Simulation summary

Formula	Space group	Case	Method	Root-mean-square displacement of atoms from their ideal lattice positions [Å]	Maximum principal strain across cells, referenced to the volume-matched perfect crystal, with an uncertainty of up to 2 percentage points [%]
IrAl	Pm-3m	randomly placed Mg atoms on Al sites, 25.0 per 100 lattice sites, or 50% of the Al sites	DFT (PBEsol)	0.06	0.2